DFT results

[HSE06] tetragonal Y-Ru-Al compound Y3Ru2Al (No. 123): bulk modulus = 93 GPa
[LDA] AuIn2 (Fm-3m), +3.6% shear strain between [001] and [110] (remark: doubtful: the k-mesh, or the interpolation on it, may be too coarse): density of states within about 0.2 eV of the Fermi level = 0.348 states/eV per atom, mean Fermi velocity = 11.35 10⁵ m/s